Simulation summary

| compound | case | functional | remark | mean length of the bonds involved in the stretch [angstrom] |
|---|---|---|---|---|
| amorphous SiO2 with 4.1 OH per nm² | band of the Si-O stretch of OH bonded to Si (mixed with the motion of the slab's own bonds; 4 modes per cell) at the reacting site before the step O-H* + SiMe3(NC4H8) → O-SiMe2(NC4H8)* + CH4, 1.5 nm² cell | rev-vdW-DF2 | one small patch, and a learned potential made the glass | 1.631 |